According to DFT (PBE), P substituting for B (site 2 of 3) in hP12-WB2 (P63/mmc) (1 in 32) has a DOS within ~0.4 eV of E_F of 0.300 states/eV per atom.
According to optB88-vdW, Sc2InGaAl2N6 (C2) has a m_e* of 0.57 mₑ.
At the MACE-MPA-0 (machine-learned potential) level, Ti2GeO6 (C222) (remark: doubtful: the cell and its end members may not have kept one structure) shows an alloy formation enthalpy from the P6222 parent compounds TiO2 and GeO2 of -23.03 meV atom⁻¹.
At the DFT (PBEsol) level, a two-dimensional (2D) nanosheet of HfZrSe4 shows an electron affinity of 5.17 eV.
According to DFT (PBEsol), AgCuClBr (P3m1) has an average volume per atom of 23.5 Å3/atom.
According to DFT (PBEsol), the (001) face of B1 YSb (15.3 Å thick) has a surface energy per unit area of 0.64 J/m².
According to DFT (PBE), the (100) surface of Ga5P4As (Imm2) (3.9 Å film) has an average distance from each atom to its closest neighbor of 2.323 Å, a film thickness t from the outermost nuclear positions of 2.819 Å and a shortest interatomic distance d_min of 2.306 Å.
At the optB88-vdW level, a (11-20) film of CoPt (about 8 Å thick ({110} on the underlying cubic axes), with Ir for the outermost Co) shows a magnetic moment per atom of 0.82 Bohr magnetons per atom.
According to revTPSS, SrMgSe2 (P4/mmm) has a m_e* of 0.14 mₑ.
At the HSE06@PBE level, a (110) thin film of NaI (slab thickness of about 11 Å) shows a calculated electronic band gap of 4.10 eV.
According to AM05, the (010) face of monoclinic Ba2BiTaO6 (9.0 Å thick) has a valence band maximum below the vacuum level of 4.08 eV.
At the MACE-MPA-0 (machine-learned potential) level, the (100) face of CdAl2 (Immm) (10.1 Å thick) shows a surface energy per unit area of 0.59 J/m².
According to DFT (PBEsol), V_S^0 (next to 3 Re) in MoRe3S4Te4 (R3m) (24-atom supercell) has a DOS within ~0.4 eV of E_F of 0.413 states/eV per atom.
At the DFT (PBEsol) level, CoCu (Pmmn) shows a unit cell dimension a of 2.481 Å, a cell length b of 3.489 Å, a c-axis length of 5.008 Å, a crystal density of 9.382 g cm⁻³, an average distance from each atom to its closest neighbor of 2.423 Å and a shortest interatomic distance d_min of 2.406 Å.
At the SevenNet-0 (machine-learned potential) level, the (010) face of CuGaSSe (Cc) (7.7 Å thick) shows a surface energy per unit area of 0.36 J/m².
According to MACE-MPA-0 (machine-learned potential), Cr_W in tungstenite (WS2) (P63/mmc) (1-in-8 replacement) (remark: doubtful: it includes the strain energy of another functional's geometry) has a ΔE_sub of 1.14 eV.